Simulation summary

At the DFT-HSE06 level, C_Si near the interface of SiO2 with the polar (0001) and (000-1) faces of 4H-SiC (at a depth of 0.8 Å in 4H-SiC, measured from interface 1 between its Si face (0001) and SiO2) (remark: one site in one model; a metastable level; includes a wider rearrangement of the stack; its depth differs with its charge; this method missed its lab check) shows a +2/+1 CTL referenced to the 4H-SiC VBM of 0.84 eV and a +1/0 CTL referenced to the 4H-SiC VBM of 0.16 eV.